Simulation summary

## monoclinic C₃H₆N₆O₅ [P2₁/c, no. 14], P = 1.5 GPa
PBEsol+D3(BJ) results
remark: doubtful
hole mass (harmonic mean over directions): 7.109 m_e

## GeBiSbTe₄, ultrathin sheet
DFT (PBEsol) results
remark: doubtful
hole mass (harmonic mean over directions): 0.431 m_e

## tetragonal ordered BeS₀.₅Se₀.₅ [I-42d, no. 122], -1% (100) biaxial strain
GLLB-SC results
hole mass (harmonic mean over directions): 0.469 m_e

## tetragonal HgPb₄SSe₄ [I4/m, no. 87]
DFT (r2SCAN) results
remark: doubtful: the gap is so narrow that the bands may be inverted
hole mass (harmonic mean over directions): 0.238 m_e

## orthorhombic In₅AlP₅Sb [Pmm2, no. 25], ε_[100] = -2%, uniaxial
DFT (r2SCAN) results
hole mass (harmonic mean over directions): 0.343 m_e
energy relative to the unstrained cell: 3.177 meV/atom
uniaxial stress, positive in tension: -1.941 GPa

## monoclinic C₆H₆IP [P2₁/m, no. 11], P = 1 GPa
r2SCAN+D3(BJ) results
hole mass (harmonic mean over directions): 1.890 m_e

## tetragonal Rb₂LiAuH₆ [I4/mmm, no. 139]
DFT (r2SCAN) results
hole mass (harmonic mean over directions): 0.881 m_e

## rhodochrosite (MnCO₃) [R-3c, no. 167], ε_[0001] = +2%, uniaxial
DFT (PBEsol) results
remark: doubtful
hole mass (harmonic mean over directions): 3.196 m_e

## triclinic C₇H₇ClO₄ [P-1, no. 2]
mBJ results
remark: doubtful
hole mass (harmonic mean over directions): 4.707 m_e

## monoclinic ScAg₃As₂O₈ [C2/m, no. 12], +1.6% (100) biaxial strain
v2-sregTM results
remark: doubtful
hole mass (harmonic mean over directions): 3.770 m_e

## ZrTi3O8 [Pm], +1.2% uniaxial strain along [010]
WC results
hole mass (harmonic mean over directions): 1.467 m_e

## Pb2STe [R3m], +1% biaxial strain in the (0001) plane, other dimensions held
DFT (PBEsol) results
remark: doubtful
hole mass (harmonic mean over directions): 0.129 m_e